First-principles data

W2TiSi2C5 (P3m1) / r2SCAN+SOC / DOS near E_F (about ±0.4 eV): 0.388 states/eV per atom
Ge3Si2C (P3m1), neutral germanium vacancy defect (next to 3 Ge and 1 Si), supercell of 24 atoms / HSEsol (remark: doubtful) / DOS near E_F (about ±0.4 eV): 0.216 states/eV per atom
La10In3Sb3 (P-62m), neutral antimony vacancy defect, supercell of 32 atoms / PBEsol / DOS near E_F (about ±0.4 eV): 1.236 states/eV per atom
6R-tantalum diselenide (R3m) / HSE06+D3(BJ) / DOS near E_F (about ±0.4 eV): 0.433 states/eV per atom
HfIr6Ga5 (Immm), neutral iridium on the gallium site (next to 4 Ga, 2 Hf and 8 Ir), supercell of 24 atoms / HISS / DOS near E_F (about ±0.4 eV): 0.224 states/eV per atom
Nb2W2S5Se3 (Pm), antimony incorporated on the selenium sublattice (site 1 of 3), site fraction 1/6 / GFN1-xTB (tight binding) / DOS near E_F (about ±0.4 eV): 0.815 states/eV per atom
SrNi2Ge (P63/mmc) / HSE06 / DOS near E_F (about ±0.4 eV): 0.427 states/eV per atom
NbS3-I (P-1), Zr substituting for Nb (site 1 of 2), 1 in 8 / rVV10 / DOS near E_F (about ±0.4 eV): 0.239 states/eV per atom
YNi3Ga2 (P6/mmm), scandium incorporated on the yttrium sublattice (6-fold site), site fraction 1/6 / HISS / DOS near E_F (about ±0.4 eV): 0.385 states/eV per atom
Pt5PbP (P4/mmm) / LDA / DOS near E_F (about ±0.4 eV): 0.380 states/eV per atom
Sc2ZrGa9 (P4/mmm) / r2SCAN / DOS near E_F (about ±0.4 eV): 0.339 states/eV per atom
RhPd7 (Fm-3m), neutral interstitial boron, supercell of 32 atoms / optB88-vdW / DOS near E_F (about ±0.4 eV): 1.550 states/eV per atom